Simulation summary

LDA gives the (1 0 0) face of In3BiTe4 (I4/mmm) (9.4 Å film) (remark: doubtful: it includes the strain energy of another functional's geometry) an E_surf of 0.35 J m-2.

PET-MAD-S 1.6 (machine-learned potential) gives the (1 1 0) face of ZrW4Mo5 (P4/mmm) (4.5 Å film) an E_surf of 2.90 J m-2.

GGA-PBEsol predicts that the (0001) surface of D019 Co3Pt (P63/mmc) (4.1 Å film) has an E_surf of 2.30 J m-2.

r²SCAN predicts that the (10-11) face of FeRh4Si2 (R-3m) (6.9 Å film) has an E_surf of 2.09 J m-2.

PET-OMat-S (machine-learned potential) gives the (0 0 1) face of Zr2Pd2Au (Cmcm) (4.9 Å film) an E_surf of 1.30 J m-2.

LDA gives the (1 0 0) face of Au8In (C2/m) (4.3 Å film) (remark: doubtful: it includes the strain energy of another functional's geometry) an E_surf of 1.72 J m-2.

r²SCAN predicts that the (100) surface of CaAl4 (I4/mmm) (8.6 Å film) has an E_surf of 0.88 J m-2.

r2SCAN+SOC predicts that the (1 0 1) face of Mg2TaPt3 (P4/mmm) (11.1 Å film) has an E_surf of 1.94 J m-2.